Relaxed structures from a DFT study of these cases:
- a Ge dangling bond (backed by two Si and one Ge) with added NH2 near the interface of SiO2 on relaxed Si0.5Ge0.5(001)
- a Ge dangling bond (backed by two Si and one Ge) near the interface of SiO2 on relaxed Si0.5Ge0.5(001)

They can include metastable forms and reference structures, such as a clean host or a free molecule. Learned potentials proposed many of the starting structures, and made any amorphous part.

A periodic cell (Ge47H5NO72Si89, charge +2), relaxed in r2SCAN:
214
Lattice="11.1006 0 0 0 11.1006 0 0.0499 0.6202 30.3851" pbc="T T T"
O 10.437 5.547 0.137
O 10.956 0.37 0.327
O 5.38 9.19 0.388
Ge 6.636 1.167 0.514
Ge 1.68 7.331 0.473
O 3.536 10.958 0.453
Si 4.691 4.782 0.693
Si 6.617 6.297 0.724
Si 0.968 1.475 0.804
Si 9.927 10.283 0.798
Si 9.523 4.45 0.908
Si 5.854 8.309 1.689
Si 2.714 0.324 1.825
Ge 5.625 2.936 1.914
Si 2.847 5.748 1.868
Ge 0.106 8.575 1.922
Si 8.228 0.173 2.037
Ge 10.977 3.042 2.108
Si 8.192 5.656 2.321
Ge 4.229 7.195 3.213
Ge 4.123 1.6 3.29
Si 1.455 4.394 3.299
Ge 9.726 7.188 3.342
Si 6.977 9.75 3.287
Si 1.528 9.905 3.299
Ge 9.59 1.581 3.448
Si 6.928 4.178 3.544
Ge 5.53 11.185 4.637
Ge 0.03 0.139 4.689
Si 2.782 3.009 4.704
Ge 0.03 5.728 4.711
Ge 5.503 5.695 4.726
Si 2.859 8.541 4.693
Si 8.366 8.538 4.759
Si 8.321 2.93 4.919
Ge 6.927 1.467 6.145
Ge 1.419 1.584 6.085
Si 4.109 4.353 6.133
Si 9.729 4.361 6.147
Ge 1.458 7.138 6.083
Ge 6.986 7.092 6.094
Si 4.16 9.889 6.115
Si 9.722 9.901 6.123
Si 2.781 0.16 7.474
Ge 0.032 2.988 7.521
Ge 5.542 2.967 7.491
Si 2.761 5.711 7.513
Si 8.338 5.702 7.507
Ge 0.036 8.539 7.5
Ge 5.584 8.53 7.495
Si 8.341 11.22 7.524
Ge 4.121 1.57 8.884
Ge 9.692 1.564 8.891
Si 6.978 4.326 8.877
Si 1.419 4.359 8.912
Ge 4.144 7.119 8.88
Ge 9.694 7.121 8.881
Si 1.439 9.909 8.888
Si 6.985 9.882 8.909
Si 2.791 2.999 10.28
Si 8.334 2.977 10.273
Ge 5.554 5.683 10.268
Ge 11.089 5.704 10.288
Si 2.796 8.543 10.272
Si 8.334 8.524 10.282
Ge 0.024 11.258 10.29
Ge 5.559 11.265 10.266
Si 9.7 9.881 11.648
Ge 1.44 1.61 11.68
Ge 6.952 1.597 11.678
Si 4.143 4.34 11.68
Si 9.682 4.328 11.665
Ge 1.422 7.127 11.655
Ge 6.959 7.11 11.66
Si 4.165 9.9 11.652
Si 2.771 5.702 13.042
Si 8.304 5.678 13.023
Si 8.329 11.249 12.997
Si 2.839 11.284 13.028
Ge 5.554 3.021 13.122
Ge 11.121 3.024 13.082
Ge 5.533 8.528 13.067
Ge 11.097 8.521 13.054
Si 1.429 9.965 14.342
Ge 9.667 1.566 14.38
Ge 9.681 7.024 14.409
Si 7.026 9.857 14.386
Ge 4.152 1.563 14.521
Si 1.445 4.384 14.489
Si 6.923 4.459 14.504
Ge 4.083 7.115 14.458
Si 8.311 3.003 15.737
Ge 11.087 11.24 15.75
Si 2.627 8.53 15.798
Si 8.364 8.483 15.771
Si 2.751 2.998 15.904
Ge 0.081 5.78 15.923
Ge 5.764 11.261 15.853
Ge 5.516 5.849 15.957
Si 10.163 9.406 16.976
Ge 4.138 9.886 16.972
Si 1.189 1.639 17.128
Si 0.817 7.756 17.137
Si 7.193 1.587 17.194
Ge 9.804 4.187 17.217
Si 4.24 4.295 17.268
Si 6.957 7.309 17.263
N 10.989 2.696 17.956
O 8.442 0.96 18.108
O 7.714 6.202 18.181
H 10.288 2.052 18.335
O 6.324 8.412 18.33
O 1.855 0.782 18.391
Si 5.502 2.622 18.405
O 3.371 5.113 18.442
O 9.772 9.812 18.528
H 3.911 9.965 18.47
O 4.363 1.463 18.67
H 0.327 3.122 18.776
O 1.044 7.592 18.768
Si 8.803 5.406 19.063
Si 8.889 10.968 19.235
Si 2.936 1.468 19.419
O 2.328 2.959 19.545
O 0.942 5.104 19.534
O 9.866 6.482 19.643
Si 2.457 4.552 19.658
Si 6.524 9.056 19.823
O 7.526 10.327 19.809
O 6.029 3.063 19.87
Si 0.364 6.599 19.855
O 9.842 0.663 20.294
O 8.068 4.654 20.287
O 5.076 9.559 20.359
O 3.132 0.854 20.872
Si 6.637 4.159 20.886
O 5.574 5.373 20.943
O 7.091 7.954 20.873
O 3.014 4.905 21.11
O 3.857 7.36 21.114
O 0.717 7.057 21.343
Si 4.2 5.865 21.631
Si 4.291 8.842 21.602
Si 10.407 11.384 21.793
O 9.9 9.868 21.975
O 0.912 11.402 21.994
O 2.999 9.677 22.059
Si 2.509 11.223 22.178
O 6.848 3.439 22.293
Si 6.851 7.924 22.492
O 5.412 8.646 22.772
O 9.745 1.271 22.863
Si 0.551 6.862 22.943
O 6.888 6.413 23.034
O 4.216 5.78 23.235
O 11.028 5.423 23.305
O 7.999 8.697 23.272
Si 9.542 9.094 23.347
O 10.605 7.923 23.525
O 3.076 0.7 23.568
O 1.976 7.057 23.656
Si 6.525 3.032 23.829
O 5.106 2.29 23.935
Si 9.223 1.956 24.234
O 9.675 3.478 24.165
O 7.612 1.934 24.292
Si 3.206 6.322 24.396
Si 10.086 4.966 24.543
Si 7.174 5.908 24.56
O 9.637 10.039 24.61
Si 3.988 1.421 24.712
O 6.586 4.402 24.703
O 8.775 5.892 24.727
O 2.722 5.058 25.25
O 3.944 7.403 25.325
O 3.054 2.47 25.5
O 9.804 1.273 25.576
O 6.521 6.974 25.593
O 4.635 11.501 25.803
O 10.897 5.013 25.926
Si 10.167 10.828 25.878
O 0.669 10.653 26.025
Si 3.137 3.882 26.268
Si 5.196 7.573 26.34
O 5.271 9.133 26.771
O 4.59 4.16 26.918
Si 4.488 10.521 27.106
O 9.467 10.225 27.207
O 2.906 10.251 27.324
Si 1.443 10.89 27.434
O 2.139 3.852 27.509
Si 10.613 4.996 27.511
O 1.396 1.365 27.733
O 4.976 6.673 27.665
O 9.106 5.513 27.821
O 10.806 3.486 28.105
Si 5.15 5.116 28.095
O 0.566 6.027 28.196
Si 1.188 2.844 28.312
O 6.696 4.673 28.256
O 5.005 11.163 28.522
Si 10.141 9.68 28.575
O 0.606 10.139 28.598
O 10.181 8.083 28.742
Si 7.968 5.367 28.957
Si 0.152 7.037 29.394
O 4.396 4.95 29.521
O 7.44 6.771 29.625
H 7.41 2.31 29.669
O 9.316 10.319 29.806
O 1.606 2.843 29.866
O 8.576 4.425 30.148
Si 5.046 11.268 30.163
H 2.764 8.954 30.352

A periodic cell (Ge47H5NO72Si89), relaxed in r2SCAN:
214
Lattice="11.1006 0 0 0 11.1006 0 0.0499 0.6202 30.3851" pbc="T T T"
O 10.448 5.534 0.121
O 10.956 0.371 0.323
O 5.371 9.19 0.411
O 3.533 10.967 0.446
Ge 6.643 1.164 0.528
Ge 1.686 7.327 0.484
Si 4.698 4.786 0.705
Si 6.619 6.304 0.738
Si 0.964 1.48 0.803
Si 9.93 10.284 0.806
Si 9.526 4.45 0.906
Si 5.854 8.306 1.711
Si 2.711 0.328 1.824
Ge 5.628 2.936 1.92
Si 2.853 5.744 1.88
Ge 0.106 8.573 1.925
Si 8.235 0.166 2.049
Ge 10.976 3.04 2.112
Si 8.198 5.652 2.321
Ge 4.235 7.187 3.23
Ge 4.127 1.593 3.292
Si 1.458 4.386 3.309
Ge 9.733 7.181 3.349
Si 6.981 9.745 3.301
Si 1.533 9.901 3.3
Ge 9.598 1.575 3.462
Si 6.938 4.172 3.549
Ge 5.533 11.183 4.644
Ge 0.039 0.127 4.697
Si 2.788 2.996 4.71
Ge 0.035 5.722 4.719
Ge 5.512 5.681 4.737
Si 2.859 8.536 4.698
Si 8.372 8.527 4.766
Si 8.325 2.923 4.926
Ge 1.433 1.567 6.094
Si 4.115 4.338 6.142
Ge 1.463 7.13 6.094
Ge 6.994 7.081 6.106
Si 4.162 9.883 6.117
Si 9.729 9.887 6.133
Ge 6.932 1.461 6.156
Si 9.735 4.352 6.155
Ge 0.04 2.972 7.515
Ge 5.547 2.953 7.507
Si 2.766 5.698 7.514
Si 8.346 5.69 7.52
Ge 0.041 8.525 7.513
Ge 5.584 8.524 7.491
Si 2.791 11.243 7.492
Si 8.349 11.21 7.527
Ge 4.135 1.549 8.908
Ge 9.712 1.547 8.89
Si 1.427 4.333 8.909
Si 6.986 4.312 8.893
Ge 4.153 7.108 8.876
Ge 9.701 7.106 8.901
Si 1.446 9.889 8.908
Si 6.984 9.869 8.904
Si 2.79 2.979 10.285
Si 8.36 2.957 10.273
Ge 5.558 5.684 10.265
Ge 11.099 5.668 10.289
Si 2.805 8.51 10.284
Si 8.324 8.515 10.279
Ge 0.032 11.247 10.301
Ge 5.582 11.246 10.29
Si 9.683 9.874 11.642
Ge 1.45 1.588 11.701
Ge 7.008 1.577 11.689
Si 4.144 4.337 11.666
Si 9.697 4.3 11.687
Ge 1.435 7.069 11.662
Ge 6.962 7.101 11.67
Si 4.173 9.874 11.663
Si 8.313 5.666 13.03
Ge 11.069 8.476 12.985
Si 2.848 11.259 13.035
Ge 0.031 2.998 13.119
Ge 5.595 3.041 13.051
Si 2.768 5.641 13.085
Ge 5.54 8.501 13.083
Si 8.368 11.239 13.061
Si 1.395 9.868 14.264
Ge 4.262 1.58 14.43
Ge 9.706 7.002 14.41
Si 7.023 9.842 14.418
Ge 9.71 1.566 14.479
Si 6.927 4.445 14.501
Ge 4.072 7.086 14.469
Si 1.45 4.313 14.575
Si 2.628 8.521 15.729
Si 8.3 3.025 15.786
Si 8.384 8.461 15.771
Ge 0.091 11.198 15.764
Ge 5.699 11.225 15.819
Si 2.826 2.862 15.897
Ge 0.047 5.742 15.965
Ge 5.513 5.837 15.964
Ge 3.714 10.275 16.874
Si 1.976 0.887 16.991
Si 10.193 9.397 16.956
Si 7.129 1.546 17.145
Si 0.84 7.75 17.088
Si 4.227 4.253 17.248
Ge 9.774 4.176 17.317
Si 6.939 7.331 17.271
N 10.919 2.798 17.843
H 10.349 1.971 17.985
O 8.369 0.904 18.064
O 7.614 6.233 18.258
O 6.353 8.48 18.308
H 3.924 9.866 18.325
Si 5.512 2.633 18.41
O 3.298 5.061 18.389
O 9.786 9.82 18.507
O 1.839 0.753 18.66
H 0.242 2.997 18.741
O 1.072 7.637 18.738
O 4.348 1.555 18.844
Si 8.783 5.484 19.08
Si 8.894 10.975 19.202
O 0.876 5.166 19.518
Si 2.914 1.54 19.582
Si 2.376 4.585 19.633
O 9.84 6.613 19.602
O 2.257 3.001 19.686
O 6.207 3.12 19.794
Si 0.34 6.673 19.812
Si 6.522 9.096 19.797
O 7.567 10.325 19.86
O 9.836 0.66 20.286
O 8.106 4.807 20.399
O 5.084 9.628 20.351
Si 6.671 4.217 20.869
O 5.531 5.363 20.917
O 7.039 7.966 20.859
O 3.179 1.001 21.066
O 2.943 5.029 21.068
O 3.886 7.422 21.108
O 0.686 7.115 21.322
Si 4.175 5.907 21.588
Si 4.301 8.908 21.584
Si 10.4 11.392 21.771
O 9.923 9.867 21.983
O 0.901 11.423 22.032
O 2.997 9.717 22.059
Si 2.497 11.252 22.247
O 6.814 3.466 22.28
Si 6.824 7.955 22.469
O 5.409 8.713 22.776
O 9.713 1.258 22.857
Si 0.53 6.875 22.908
O 6.833 6.444 23.025
O 4.19 5.795 23.201
O 11.005 5.431 23.268
O 7.997 8.693 23.252
Si 9.537 9.092 23.337
O 10.591 7.916 23.543
O 1.947 7.054 23.65
O 3.028 0.645 23.692
Si 6.49 3.049 23.803
O 5.081 2.281 23.925
Si 9.203 1.958 24.216
O 9.699 3.468 24.175
O 7.592 1.971 24.283
Si 3.191 6.326 24.365
Si 10.07 4.977 24.509
Si 7.136 5.918 24.533
O 9.609 10.017 24.622
Si 3.987 1.421 24.744
O 6.532 4.417 24.688
O 8.739 5.873 24.688
O 2.729 5.061 25.239
O 3.929 7.403 25.31
O 3.064 2.476 25.536
O 9.761 1.265 25.568
O 6.508 6.977 25.594
O 4.678 11.534 25.842
O 10.876 5.064 25.899
Si 10.142 10.826 25.871
O 0.648 10.667 26.017
Si 3.139 3.901 26.273
Si 5.177 7.577 26.326
O 5.248 9.136 26.765
O 4.588 4.176 26.93
Si 4.49 10.533 27.117
O 9.459 10.228 27.213
O 2.898 10.294 27.31
Si 1.428 10.917 27.419
O 2.134 3.878 27.511
Si 10.604 5.033 27.485
O 1.365 1.391 27.714
O 4.957 6.688 27.661
O 9.099 5.546 27.814
O 10.795 3.52 28.075
Si 5.147 5.136 28.101
O 0.564 6.055 28.172
Si 1.171 2.871 28.301
O 6.696 4.699 28.254
O 5.011 11.147 28.541
Si 10.142 9.693 28.579
O 0.606 10.157 28.589
O 10.188 8.097 28.755
Si 7.969 5.389 28.957
Si 0.162 7.045 29.395
O 4.4 4.964 29.527
O 7.441 6.788 29.631
H 7.413 2.297 29.674
O 9.316 10.331 29.807
O 1.582 2.855 29.855
O 8.579 4.435 30.136
Si 5.049 11.266 30.182
H 2.766 8.947 30.35

A periodic cell (Ge47H5NO72Si89, charge +1, net moment 1 μB), relaxed in r2SCAN:
214
Lattice="11.1006 0 0 0 11.1006 0 0.0499 0.6202 30.3851" pbc="T T T"
O 10.422 5.553 0.127
O 10.953 0.375 0.318
O 5.372 9.191 0.391
O 3.53 10.962 0.446
Ge 6.633 1.17 0.52
Ge 1.675 7.331 0.479
Si 4.688 4.783 0.697
Si 6.611 6.301 0.727
Si 0.964 1.479 0.807
Si 9.926 10.287 0.799
Si 9.517 4.454 0.91
Si 5.848 8.309 1.693
Si 2.708 0.325 1.823
Ge 5.62 2.938 1.918
Si 2.844 5.747 1.87
Ge 0.099 8.578 1.923
Si 8.227 0.172 2.037
Ge 10.973 3.045 2.108
Si 8.185 5.657 2.321
Ge 4.226 7.193 3.217
Ge 4.117 1.598 3.291
Si 1.45 4.394 3.303
Ge 9.721 7.188 3.344
Si 6.972 9.75 3.289
Si 1.525 9.905 3.3
Ge 9.586 1.581 3.451
Si 6.924 4.177 3.548
Ge 5.525 11.187 4.637
Ge 0.026 0.137 4.689
Si 2.776 3.006 4.705
Ge 0.025 5.729 4.711
Ge 5.498 5.69 4.729
Si 2.852 8.539 4.692
Si 8.36 8.536 4.759
Si 8.317 2.928 4.919
Ge 6.921 1.468 6.148
Ge 1.414 1.581 6.087
Si 4.102 4.35 6.137
Si 9.725 4.36 6.148
Ge 1.453 7.138 6.087
Ge 6.98 7.091 6.097
Si 4.152 9.89 6.111
Si 9.716 9.899 6.125
Si 2.775 0.156 7.473
Ge 0.024 2.986 7.518
Ge 5.535 2.963 7.495
Si 2.754 5.709 7.512
Si 8.333 5.699 7.505
Ge 0.03 8.537 7.501
Ge 5.574 8.532 7.489
Si 8.335 11.219 7.523
Ge 4.114 1.562 8.887
Ge 9.689 1.559 8.892
Si 6.972 4.325 8.879
Si 1.414 4.352 8.911
Ge 4.14 7.119 8.877
Ge 9.686 7.118 8.883
Si 1.434 9.906 8.891
Si 6.973 9.879 8.903
Si 2.783 2.992 10.275
Si 8.327 2.97 10.272
Ge 5.549 5.689 10.261
Ge 11.084 5.697 10.284
Si 2.792 8.539 10.273
Si 8.317 8.52 10.272
Ge 0.021 11.258 10.292
Ge 5.552 11.259 10.271
Si 9.678 9.879 11.632
Ge 1.443 1.601 11.689
Ge 6.947 1.595 11.681
Si 4.138 4.34 11.663
Si 9.677 4.32 11.665
Ge 1.415 7.119 11.651
Ge 6.946 7.115 11.664
Si 4.157 9.896 11.663
Si 2.77 5.69 13.032
Si 8.296 5.675 13.018
Ge 11.076 8.523 13.021
Si 8.317 11.237 12.999
Si 2.837 11.283 13.043
Ge 5.54 3.03 13.104
Ge 11.115 3.016 13.084
Ge 5.523 8.52 13.079
Si 1.413 9.928 14.319
Ge 9.661 1.554 14.382
Ge 9.682 7.022 14.394
Si 7.011 9.861 14.405
Ge 4.192 1.562 14.523
Si 1.448 4.37 14.489
Si 6.913 4.458 14.497
Ge 4.057 7.105 14.464
Si 8.294 2.99 15.733
Ge 11.1 11.225 15.739
Si 2.62 8.534 15.769
Si 8.363 8.473 15.761
Si 2.762 2.976 15.9
Ge 0.084 5.779 15.911
Ge 5.727 11.233 15.868
Ge 5.511 5.855 15.955
Si 10.161 9.401 16.964
Ge 3.908 10.074 16.962
Si 1.209 1.607 17.128
Si 0.822 7.762 17.111
Si 7.171 1.565 17.179
Ge 9.81 4.172 17.194
Si 4.237 4.292 17.259
Si 6.969 7.301 17.265
N 10.999 2.69 17.929
O 8.429 0.963 18.11
O 7.715 6.148 18.145
H 10.299 2.047 18.31
Si 5.494 2.616 18.397
O 3.373 5.112 18.44
O 6.422 8.395 18.37
O 1.8 0.807 18.466
H 3.964 9.808 18.456
O 9.77 9.815 18.518
O 4.343 1.477 18.695
H 0.337 3.114 18.749
O 1.041 7.6 18.751
Si 8.813 5.385 19.042
Si 8.899 10.976 19.227
Si 2.921 1.484 19.446
O 0.941 5.117 19.536
O 2.325 2.978 19.586
O 9.86 6.483 19.623
Si 2.457 4.569 19.66
Si 0.356 6.612 19.834
Si 6.568 9.059 19.841
O 6.038 3.065 19.859
O 7.557 10.339 19.852
O 9.867 0.664 20.286
O 8.082 4.652 20.287
O 5.118 9.566 20.378
O 3.134 0.878 20.904
Si 6.648 4.157 20.872
O 5.586 5.373 20.944
O 7.126 7.965 20.91
O 3.013 4.939 21.111
O 3.887 7.374 21.128
O 0.699 7.075 21.329
Si 4.216 5.873 21.629
Si 4.324 8.855 21.61
Si 10.413 11.381 21.785
O 9.876 9.875 21.98
O 0.915 11.369 22.012
O 3.027 9.683 22.07
Si 2.517 11.22 22.19
O 6.85 3.439 22.287
Si 6.865 7.928 22.517
O 5.431 8.657 22.797
O 9.767 1.283 22.855
Si 0.555 6.875 22.928
O 6.885 6.412 23.048
O 4.229 5.775 23.237
O 11.021 5.443 23.301
O 8.014 8.677 23.324
Si 9.55 9.102 23.357
O 10.634 7.948 23.534
O 3.071 0.695 23.59
O 1.986 7.051 23.636
Si 6.533 3.027 23.819
O 5.116 2.281 23.936
Si 9.236 1.964 24.221
O 9.678 3.49 24.159
O 7.625 1.931 24.279
Si 3.211 6.32 24.385
Si 10.087 4.978 24.54
Si 7.173 5.902 24.568
O 9.651 10.059 24.61
Si 3.994 1.421 24.717
O 6.596 4.391 24.705
O 8.775 5.897 24.739
O 2.721 5.06 25.245
O 3.94 7.402 25.325
O 3.065 2.474 25.504
O 9.818 1.292 25.572
O 6.515 6.959 25.608
O 4.643 11.505 25.812
O 10.9 5.019 25.924
Si 10.179 10.847 25.878
O 0.68 10.668 26.027
Si 3.141 3.888 26.267
Si 5.189 7.571 26.343
O 5.272 9.132 26.77
O 4.593 4.171 26.915
Si 4.494 10.521 27.111
O 9.477 10.245 27.206
O 2.911 10.252 27.328
Si 1.452 10.898 27.439
O 2.143 3.858 27.509
Si 10.614 5 27.509
O 1.411 1.372 27.737
O 4.962 6.679 27.673
O 9.106 5.514 27.82
O 10.81 3.488 28.098
Si 5.147 5.122 28.099
O 0.566 6.03 28.195
Si 1.194 2.852 28.315
O 6.695 4.684 28.252
O 5.011 11.163 28.526
Si 10.146 9.689 28.574
O 0.611 10.147 28.599
O 10.188 8.091 28.727
Si 7.968 5.372 28.958
Si 0.15 7.042 29.394
O 4.395 4.945 29.523
O 7.439 6.776 29.625
H 7.402 2.307 29.669
O 9.318 10.322 29.803
O 1.604 2.853 29.869
O 8.573 4.426 30.146
Si 5.045 11.271 30.17
H 2.757 8.95 30.348

A periodic cell (Ge47H5NO72Si89, charge +2), relaxed in r2SCAN:
214
Lattice="11.1006 0 0 0 11.1006 0 0.0499 0.6202 30.3851" pbc="T T T"
O 10.475 5.531 0.12
O 10.971 0.368 0.341
Ge 1.69 7.328 0.441
O 5.373 9.184 0.403
O 3.541 10.965 0.445
Ge 6.648 1.153 0.501
Si 4.699 4.779 0.681
Si 6.634 6.294 0.716
Si 0.972 1.488 0.794
Si 9.933 10.281 0.786
Si 9.54 4.447 0.873
Si 5.861 8.304 1.695
Si 2.726 0.325 1.818
Ge 5.636 2.928 1.902
Si 2.85 5.745 1.857
Ge 0.113 8.561 1.907
Si 8.235 0.173 2.04
Ge 10.972 3.042 2.117
Si 8.215 5.649 2.308
Ge 4.229 7.187 3.202
Ge 4.138 1.599 3.278
Si 1.463 4.388 3.287
Ge 9.739 7.18 3.327
Si 6.991 9.742 3.282
Si 1.53 9.898 3.273
Ge 9.595 1.576 3.448
Si 6.943 4.17 3.519
Ge 5.542 11.182 4.642
Ge 0.046 0.125 4.694
Si 2.794 2.999 4.705
Ge 0.039 5.722 4.716
Ge 5.512 5.695 4.722
Si 2.861 8.535 4.69
Si 8.371 8.526 4.764
Si 8.319 2.927 4.928
Ge 6.937 1.456 6.146
Ge 1.441 1.566 6.08
Si 4.127 4.34 6.121
Si 9.738 4.351 6.139
Ge 1.471 7.13 6.077
Ge 6.997 7.077 6.091
Si 4.166 9.881 6.099
Si 9.736 9.884 6.117
Ge 0.044 2.969 7.519
Ge 5.545 2.955 7.515
Si 2.779 5.701 7.521
Si 8.348 5.691 7.527
Ge 0.044 8.522 7.52
Ge 5.585 8.52 7.498
Si 2.799 11.243 7.497
Si 8.356 11.206 7.535
Ge 4.143 1.544 8.905
Ge 9.718 1.545 8.885
Si 1.437 4.33 8.898
Si 6.991 4.309 8.887
Ge 4.162 7.106 8.875
Ge 9.709 7.102 8.896
Si 1.454 9.884 8.898
Si 6.989 9.863 8.898
Si 2.794 2.976 10.3
Si 8.363 2.953 10.29
Ge 5.565 5.682 10.288
Ge 11.109 5.666 10.304
Si 2.807 8.508 10.302
Si 8.328 8.509 10.294
Ge 0.04 11.245 10.314
Ge 5.59 11.243 10.307
Si 9.692 9.869 11.642
Ge 1.456 1.581 11.706
Ge 7.014 1.571 11.697
Si 4.149 4.331 11.672
Si 9.706 4.297 11.689
Ge 1.447 7.061 11.668
Ge 6.972 7.097 11.679
Si 4.182 9.867 11.666
Ge 11.074 8.471 13.007
Ge 0.035 2.991 13.14
Ge 5.599 3.034 13.076
Si 2.775 5.637 13.109
Si 8.324 5.662 13.05
Ge 5.543 8.495 13.107
Si 8.377 11.234 13.079
Si 2.857 11.256 13.053
Si 1.408 9.861 14.272
Ge 4.266 1.568 14.445
Ge 9.716 6.994 14.425
Si 7.035 9.834 14.427
Ge 9.719 1.556 14.496
Si 6.935 4.441 14.516
Ge 4.079 7.08 14.487
Si 1.456 4.306 14.59
Si 2.636 8.519 15.749
Si 8.31 3.024 15.804
Si 8.389 8.452 15.786
Ge 0.101 11.188 15.782
Ge 5.705 11.216 15.838
Si 2.833 2.855 15.915
Ge 0.052 5.733 15.988
Ge 5.521 5.829 15.983
Ge 3.723 10.269 16.896
Si 1.984 0.879 17.01
Si 10.195 9.388 16.974
Si 0.846 7.747 17.105
Si 7.14 1.539 17.16
Ge 9.787 4.16 17.346
Si 4.232 4.25 17.267
Si 6.947 7.323 17.292
N 10.934 2.768 17.83
H 10.354 1.96 18.028
O 8.387 0.894 18.053
O 7.63 6.207 18.245
O 6.363 8.47 18.316
H 3.942 9.85 18.341
Si 5.519 2.625 18.43
O 3.301 5.069 18.387
O 9.782 9.809 18.514
O 1.848 0.743 18.669
H 0.309 2.979 18.7
O 1.083 7.638 18.743
O 4.353 1.548 18.849
Si 8.792 5.482 19.102
Si 8.895 10.971 19.212
O 0.882 5.169 19.51
Si 2.918 1.539 19.596
Si 2.38 4.588 19.638
O 9.85 6.618 19.592
O 2.262 3.002 19.657
O 6.23 3.122 19.793
Si 0.349 6.675 19.823
Si 6.522 9.095 19.811
O 7.556 10.334 19.849
O 9.84 0.661 20.28
O 5.079 9.62 20.348
O 8.114 4.809 20.415
Si 6.675 4.218 20.884
O 5.533 5.36 20.91
O 7.051 7.971 20.866
O 3.176 1.01 21.078
O 2.95 5.018 21.07
O 3.885 7.416 21.106
O 0.696 7.118 21.325
Si 4.18 5.904 21.592
Si 4.297 8.902 21.587
Si 10.396 11.387 21.772
O 9.911 9.864 21.972
O 0.897 11.417 22.027
O 2.993 9.715 22.052
O 6.807 3.461 22.288
Si 2.49 11.247 22.252
Si 6.826 7.957 22.479
O 5.407 8.71 22.776
O 9.703 1.253 22.851
Si 0.534 6.878 22.913
O 6.834 6.442 23.026
O 4.195 5.79 23.203
O 11.008 5.431 23.259
O 7.995 8.694 23.267
Si 9.537 9.093 23.334
O 10.592 7.919 23.539
O 3.021 0.638 23.695
O 1.951 7.055 23.652
Si 6.485 3.046 23.813
O 5.07 2.29 23.936
O 9.681 3.47 24.148
Si 9.193 1.959 24.208
O 7.583 1.962 24.288
Si 3.193 6.322 24.365
Si 10.067 4.971 24.491
Si 7.142 5.915 24.534
O 9.626 10.027 24.612
Si 3.978 1.417 24.743
O 6.538 4.416 24.695
O 8.745 5.878 24.69
O 2.726 5.055 25.235
O 3.93 7.394 25.315
O 3.049 2.461 25.546
O 9.765 1.278 25.564
O 6.515 6.972 25.6
O 4.671 11.526 25.837
O 10.878 5.037 25.883
Si 10.147 10.841 25.86
O 0.652 10.685 26.026
Si 3.134 3.893 26.264
Si 5.182 7.571 26.323
O 5.251 9.128 26.772
O 4.586 4.164 26.922
Si 4.488 10.523 27.103
O 9.458 10.236 27.203
O 2.9 10.284 27.327
Si 1.432 10.914 27.426
O 2.138 3.881 27.514
Si 10.607 5.021 27.462
O 4.964 6.683 27.665
O 1.377 1.383 27.758
O 9.104 5.541 27.802
O 10.799 3.521 28.086
Si 5.144 5.128 28.082
O 0.559 6.058 28.149
Si 1.177 2.875 28.299
O 6.69 4.684 28.26
O 5.014 11.145 28.531
Si 10.136 9.694 28.56
O 0.603 10.145 28.592
O 10.167 8.099 28.763
Si 7.969 5.381 28.932
Si 0.153 7.044 29.363
O 4.396 4.957 29.518
O 7.451 6.783 29.621
H 7.428 2.308 29.665
O 9.315 10.336 29.799
O 1.581 2.88 29.865
O 8.582 4.436 30.126
Si 5.05 11.256 30.158
H 2.778 8.958 30.346
